Calculated properties

## m-HfO₂, H–W defect pair (Hᵢ–W(Hf)), spin-polarized, total moment 0 μB at charge state +3 and 1 μB at charge state +2
HISS results
remark: the pair isn't bound at some charges
mass-weighted displacement ΔQ between the charge states (+3/+2): 1.57 amu^½ Å
largest displacement of an atom between the charge states (+3/+2): 0.12 Å

## quartz (SiO₂) [P3₂21], Zr–As defect pair (Zr(Si)–As(Si)), spin-polarized, total moment 1 μB at charge state 0 and 0 μB at charge state -1
HSE06 results
remark: one charge is never the lowest (negative U)
mass-weighted displacement ΔQ between the charge states (0/-1): 6.04 amu^½ Å
largest displacement of an atom between the charge states (0/-1): 0.33 Å

## AlN, vacancy–B defect pair (V(N)–B(Al)), spin-polarized, total moment 0 μB at charge state +1 and 1 μB at charge state 0
r²SCAN results
mass-weighted displacement ΔQ between the charge states (+1/0): 1.08 amu^½ Å
largest displacement of an atom between the charge states (+1/0): 0.22 Å

## m-ZrO₂, O-site C, O site with Zr coordination number 3 and average bond distance 2.09 Å, supercell moment 2 μB for charge +2, 1 μB for charge +1, metastable atomic arrangement for charge +2
HISS results
remark: one charge is never the lowest (negative U)
mass-weighted displacement ΔQ between the charge states (+2/+1): 2.09 amu^½ Å
largest displacement of an atom between the charge states (+2/+1): 0.12 Å

## diamond cubic Si [Fd-3m], C on Si's site next to interstitial F, net spin 0 μB at charge +1 and 1 μB at charge 0
HISS results
remark: one charge is never the lowest (negative U)
mass-weighted displacement ΔQ between the charge states (+1/0): 1.40 amu^½ Å
largest displacement of an atom between the charge states (+1/0): 0.19 Å

## In on Hf's site near the interface of amorphous HfO2 on amorphous InGaZn4O7, 0.6 Å into the amorphous HfO2 from interface 2, at a site bonded to 7 O
HSE06 results
remark: one site in one model; involves a charge at which the stack's own anions bond to each other; not converged with the cell's size; this method missed its lab check; includes rebonding
mass-weighted displacement ΔQ between the charge states (+1/-1): 10.2 amu^½ Å

## HfZrO4 [Pc], Ag on Hf's site, net spin 0 μB at charge -1 and 1 μB at charge -2
DD-r²SCAN results
mass-weighted displacement ΔQ between the charge states (-1/-2): 1.98 amu^½ Å
largest displacement of an atom between the charge states (-1/-2): 0.15 Å

## anatase TiO₂, Ti-site Bi, spin-polarized, total moment 1 μB at charge state 0 and 0 μB at charge state -1
DD-r²SCAN results
remark: one charge is never the lowest (negative U)
mass-weighted displacement ΔQ between the charge states (0/-1): 1.51 amu^½ Å
largest displacement of an atom between the charge states (0/-1): 0.12 Å